When a neutral N-site vacancy (next to 2 Ge, 1 Si and 1 Sn) in Ge3Sn2SiN8 (space group R-3m, #166) (28-atom cell, from the pure elements) is calculated with GGA-PBE, the formation energy E_f is 1.50 eV.
When a neutral O-site vacancy (site 5 of 5) in SiO2 (silica) (space group C2, #5) (36-atom cell, O-rich) is calculated with GGA-PBEsol, the formation energy E_f is 5.91 eV.
When a neutral Si-site vacancy (next to 4 Co) in Co3NiSi8 (space group Pmmm, #47) (24-atom cell, from the pure elements) is calculated with GGA-PBE, the formation energy E_f is 2.20 eV.
We ran PET-OMat-S+D3(BJ) (machine-learned potential) on a neutral Mg antisite on the Ta site (site 1 of 2) in MgHfTa2O8 (space group C2, #5) (24-atom cell, from the pure elements) and found that its formation energy E_f is 7.97 eV.
When a neutral N-site vacancy (next to 4 Hf and 2 Zr) in ordered Hf0.8Zr0.2N (space group I4/m, #87) (30-atom cell, from the pure elements) is calculated with PET-OMAD-S (machine-learned potential), the formation energy E_f is 3.23 eV.
We ran SevenNet-0 (machine-learned potential) on a neutral Cr-site vacancy in CrSi (chromium monosilicide) (space group P2_13, #198) (32-atom cell, Cr-rich) and found that its formation energy E_f is 1.34 eV.
When a neutral C vacancy (next to 3 Si and 1 Sn) in GeSi2C2Sn (space group Cm) (36-atom cell, from the pure elements) is calculated with GGA-PBEsol, the formation energy E_f is 0.92 eV.
We ran PET-OMat-S (machine-learned potential) on a neutral Sn vacancy (site 7 of 9) in Sn9Si (space group Cm) (30-atom cell, Sn-rich) and found that its formation energy E_f is 1.34 eV.
We ran GGA-PBEsol on a neutral Ge antisite on the Si site (site 1 of 2) in Si2CGe (space group Pmc2_1, #26) (32-atom cell, from the pure elements) (remark: doubtful: it includes the strain energy of another functional's geometry) and found that its formation energy E_f is 0.68 eV.
When a neutral native Ti interstitial in Ti3Ag (space group P6_3/mmc, #194) (24-atom cell, Ag-rich) is calculated with PET-MAD-S 1.6 (machine-learned potential), the formation energy E_f is 0.35 eV.
We ran MACE-MPA-0 (machine-learned potential) on a neutral N-site vacancy (site 4 of 8) in GeSi2N4 (space group Pm, #6) (28-atom cell, from the pure elements) and found that its formation energy E_f is 3.81 eV.
We ran PET-OMAD-S (machine-learned potential) on a neutral Si-on-Ge antisite in Si3GeSn2 (space group P3m1) (24-atom cell, from the pure elements) and found that its formation energy E_f is 0.09 eV.
When a neutral Ta-site vacancy (next to 3 S and 4 Se) in PdTa2S3Se3 (space group Cm, #8) (27-atom cell, from the pure elements) is calculated with PET-OMat-S (machine-learned potential) (remark: doubtful: it includes the strain energy of another functional's geometry), the formation energy E_f is 5.55 eV.
We ran MACE-MPA-0 (machine-learned potential) on a neutral Ni-site vacancy in CoNiSi4 (space group R-3m, #166) (24-atom cell, from the pure elements) and found that its formation energy E_f is 2.66 eV.
We ran PET-OMat-S+D3(BJ) (machine-learned potential) on a neutral Ga-site vacancy in CuAu-I Ga0.5Al0.5As (32-atom cell, from the pure elements) and found that its formation energy E_f is 3.49 eV.
When a neutral N-site vacancy (site 2 of 2) in delta-molybdenum mononitride (space group P6_3mc, #186) (32-atom cell, N-rich) is calculated with GGA-PBE, the formation energy E_f is 1.76 eV.
When a neutral Al-site vacancy (site 1 of 3) in ZrGa2-type TiAl2 (36-atom cell, Al-rich) is calculated with GGA-PBEsol, the formation energy E_f is 2.06 eV.
We ran PBE+D3(BJ) on a neutral S vacancy (site 2 of 3) in Mo2S3Se (space group P3m1) (24-atom cell, from the pure elements) and found that its formation energy E_f is 3.42 eV.
We ran rSCAN on a neutral native Al interstitial in Ag2AlGaTe4 (space group I-4, #82) (32-atom cell, from the pure elements) (remark: doubtful: it includes the strain energy of another functional's geometry) and found that its formation energy E_f is 2.07 eV.
We ran LDA on a neutral Hg antisite on the Te site in Hg2ZnTeS2 (space group Cm, #8) (30-atom cell, from the pure elements) (remark: doubtful: it includes the strain energy of another functional's geometry) and found that its formation energy E_f is 2.09 eV.
When a neutral Mo antisite on the Te site in hexagonal molybdenum ditelluride (24-atom cell, Mo-rich) is calculated with MACE-MPA-0 (machine-learned potential) (remark: doubtful: it includes the strain energy of another functional's geometry), the formation energy E_f is 2.86 eV.
When a neutral Pd-site vacancy in L11 PtPd (space group R-3m, #166) (32-atom cell, Pd-rich) is calculated with PET-OMat-S (machine-learned potential), the formation energy E_f is 0.86 eV.
When a neutral N-site vacancy (next to 2 Mo and 4 W) in ordered W0.5Mo0.5N (space group Pmm2, #25) (32-atom cell, from the pure elements) is calculated with LDA, the formation energy E_f is 0.76 eV.
We ran r²SCAN on a neutral N vacancy (site 1 of 5) in Ga6N5P (space group P3m1) (36-atom cell, from the pure elements) and found that its formation energy E_f is 4.17 eV.